Calculated properties

[DFT (PBEsol)] ordered BaCd2PSb0.5As0.5 (space group I4mm, No. 107): formation energy = -0.47 eV atom⁻¹
[SevenNet-l3i5 (machine-learned potential)] AlRuGa (space group Pmmm, No. 47): formation energy = -0.50 eV atom⁻¹
[AM05] Al4N3Sb (space group Pm) (remark: doubtful: it includes the strain energy of another functional's geometry): formation energy = -0.63 eV atom⁻¹
[r2SCAN meta-GGA] LiYPdSn (space group F-43m, No. 216): formation energy = -0.88 eV atom⁻¹
[SevenNet-l3i5 (machine-learned potential)] Ta2WB4 (space group Immm, No. 71): formation energy = -0.56 eV atom⁻¹
[MACE-MPA-0 (machine-learned potential)] ordered Cs0.5Li0.5H (space group R3m, No. 160): formation energy = -0.09 eV atom⁻¹
[OFR2] ZrTi2O6 (space group Cm): formation energy = -3.28 eV atom⁻¹
[HSE06 hybrid DFT] WAg5 (space group R32, No. 155): formation energy = 0.73 eV atom⁻¹
[DFT (PBEsol)] Ga7As6Sb (space group R3m, No. 160): formation energy = -0.27 eV atom⁻¹
[DFT (PBEsol)] K2CaPbO4 (space group P2/m, No. 10): formation energy = -1.74 eV atom⁻¹
[DFT-LDA] LaPtAu2 (space group I4/mmm, No. 139): formation energy = -0.66 eV atom⁻¹
[r²SCAN+SOC] BaRhSi3 (space group I4mm, No. 107): formation energy = -0.54 eV atom⁻¹
[r²SCAN+SOC] ordered Sr2Zn0.5Cd0.5 (space group Cmmm, No. 65): formation energy = -0.18 eV atom⁻¹
[DFT (PBEsol)] Sr4Pt (space group P2/m): formation energy = -0.40 eV atom⁻¹
[r2SCAN meta-GGA] Rb2SeBr4I2 (space group C2/m): formation energy = -1.09 eV atom⁻¹
[MS-B86bl] Mo3TaSe6Te2 (space group P2/m) (remark: doubtful: it includes the strain energy of another functional's geometry): formation energy = -0.34 eV atom⁻¹
[DFT-LDA] InAlGaAs2P (space group Cm) (remark: doubtful: it includes the strain energy of another functional's geometry): formation energy = -0.31 eV atom⁻¹
[r2SCAN meta-GGA] RhNiCuSi (space group F-43m): formation energy = -0.42 eV atom⁻¹
[SCAN+rVV10] CaScSe2 (space group P4/mmm): formation energy = -1.97 eV atom⁻¹
[r²SCAN+rVV10] NiRu3Co4 (space group C222, No. 21): formation energy = 0.17 eV atom⁻¹
[rSCAN] Mg3CuAl3Si2 (space group P-62m, No. 189) (remark: doubtful: it includes the strain energy of another functional's geometry): formation energy = -0.16 eV atom⁻¹
[HSE06 hybrid DFT] ordered Ba0.5Ca0.5Se (space group P63/mmc, No. 194): formation energy = -2.20 eV atom⁻¹
[AM05] Al6As5N (space group P31m) (remark: doubtful: it includes the strain energy of another functional's geometry): formation energy = -0.49 eV atom⁻¹
[r²SCAN+rVV10] Hf2Ti2N3 (space group I4/mmm, No. 139) (remark: doubtful: it includes the strain energy of another functional's geometry): formation energy = -1.79 eV atom⁻¹
[DFT-LDA] ordered CsK0.5Rb0.5PtC2 (space group Cm, No. 8) (remark: doubtful: it includes the strain energy of another functional's geometry): formation energy = 0.00 eV atom⁻¹
[MACE-MPA-0 (machine-learned potential)] WVRh6 (space group P-6m2): formation energy = -0.33 eV atom⁻¹
[GAM] TaNb2MoCo2 (space group Fmm2, No. 42): formation energy = -0.02 eV atom⁻¹
[r2SCAN meta-GGA] Zr2AlC MAX phase (space group P63/mmc): formation energy = -0.78 eV atom⁻¹
[vdW-DF2] CaMg2Se3 (space group Immm): formation energy = -1.64 eV atom⁻¹
[DFT (PBEsol)] Sc3CoIn2 (space group P4/mmm, No. 123): formation energy = -0.47 eV atom⁻¹
[DFT (PBEsol)] CuAlSiSe4 (space group I-4, No. 82): formation energy = -0.52 eV atom⁻¹
[r2SCAN meta-GGA] Zn2SO (space group Pm): formation energy = -1.24 eV atom⁻¹